First-principles data

| Formula | Symmetry | Theory | Remark | Magnetic moment [Bohr magnetons per atom] |
|---|---|---|---|---|
| AlCr2WO8 | Imm2 | r2SCAN+U | the magnetic order is undecided | 0.42 |
| YPaO<sub>4</sub> | R-3m | r²SCAN | - | 0.00 |
| Pu<sub>2</sub>RuHg | P4/mmm | GGA-PBE | - | 1.11 |
| CoPd<sub>8</sub> | I4/mmm | r²SCAN | - | 0.52 |
| Er2TiIr2Si3 | Cmcm | r²SCAN | 4f moments left out; the magnetic order is undecided | 0.02 |
| CsRbAu2 | R-3m | GGA-PBE | - | 0.00 |
| RbK2Cd3Sb3 | #155 | HSEsol | - | 0.00 |
| Rb<sub>3</sub>NbS<sub>4</sub> | I-43m | r2SCAN+rVV10 | - | 0.00 |
| α-As2Te3 | C2/m | r²SCAN | - | 0.00 |
| orthorhombic KCaF<sub>3</sub> | Pnma | r²SCAN | - | 0.00 |
| Na<sub>2</sub>ZnS<sub>2</sub> | Ibam | HSEsol | - | 0.00 |
| KRuAs | P4/nmm | r²SCAN | - | 0.00 |